DFT results

At the r²SCAN level, cubic Tb₃SnB (Pm3̄m) shows a volume of 25.4 A^3/atom.
At the r²SCAN level, monoclinic MnFeIn₂O₆ (Pc) shows a volume of 11.3 A^3/atom.
According to r2SCAN+rVV10, Sn2OS3 (P-3m1) has a volume of 20.1 A^3/atom.
At the rev-vdW-DF2 level, rhombohedral Tb₂OI₂ (R3̄m) shows a volume of 25.3 A^3/atom.